| Compound | Space group | Case | Theory | Remark | Result |
|---|---|---|---|---|---|
| iron trigallide | P42/mnm | tantalum incorporated on the iron sublattice, 1 in every 8 substituted | optB88-vdW | doubtful: it includes the strain energy of another functional's geometry | substitution energy E_sub 1.88 eV |
| CaIn2TiO6 | R3 | neutral calcium vacancy, 40-atom supercell, elemental reference states | r2SCAN+D3(BJ)-ATM | doubtful: it includes the strain energy of another functional's geometry | formation energy 9.78 eV |
| CaY2Se4 | P2/m | arsenic incorporated on the selenium sublattice (4-fold site), 1 in every 16 substituted | HSE | - | lattice constant a 7.037 Å; cell parameter along the b axis 4.157 Å; unit-cell edge length c 7.209 Å; mean distance between the dopant and its 4 nearest neighbours 2.891 Å; volume change per atom 0.504 % |
| cadmium niobate | C2/m | - | optB88-vdW | doubtful: it includes the strain energy of another functional's geometry | E_f -2.48 eV/atom |
| Nb5Si3 | Fmmm | Ir substituting for Nb (site 1 of 3), 1 in 20 | r²SCAN | - | lattice constant a 9.224 Å; cell parameter along the b axis 9.230 Å; unit-cell edge length c 11.98 Å; mean distance between the dopant and its 4 nearest neighbours 2.477 Å; volume change per atom -1.020 % |
| NiBiTe (100) | Pmn21 | d_slab = 11.9 Å | MS-B86bl | doubtful: it includes the strain energy of another functional's geometry | surface energy σ 0.61 J m⁻² |
| Ca4Mg | I4/m | - | MEAM (force field) | - | V/N 38.1 A^3/atom |
| V4NiGa (100) | Cmmm | d_slab = 9.8 Å | GGA-PBEsol | - | vacuum work function 4.60 eV |
| BaVF6 (11-20) | R-3 | d_slab = 7.4 Å | HSE | - | net spin moment 0.12 Bohr magnetons per atom |
| WMo3Cu2Al10 | Cmmm | neutral tungsten-on-molybdenum antisite (next to 12 Al), 32-atom supercell, elemental reference states | GGA-PBEsol | - | formation energy 0.56 eV |
| rutile ruthenium oxide | - | manganese incorporated on the ruthenium sublattice, 1 in every 8 substituted | HSEsol | - | spin polarisation in the vicinity of the Fermi level 22.87 %; largest on-site spin moment 2.747 μ_B |
| Hf5Pt3 | I4/mcm | neutral platinum-on-hafnium antisite (4-fold site), 32-atom simulation cell | r²SCAN | - | average outward movement of the atoms coordinating the defect site 0.023 Å; largest host-atom relaxation distance 0.158 Å |